Simulation summary

At the GGA-PBEsol level, the (100) surface of Pt7ZnSi2 (I4/mmm) (5.9 Å film) shows a surface energy of 2.0 J/m2.
According to r²SCAN, an indium-for-platinum substitution (In$_\text{Pt}$) in L1₁-ordered PtCu (substitution level 1/16) has a density of states within about 0.4 eV of the Fermi level of 0.464 states/eV per atom.
According to GGA-PBEsol, Ag substituting for Si in TiSi2 (P3212) (1 in 18) has a substitution energy of 2.6 eV.
At the BEEF-vdW level, Y substituting for V in CV2 (P-3m1) (1 in 18) (remark: doubtful: it includes the strain energy of another functional's geometry) shows a substitution energy of 2.7 eV.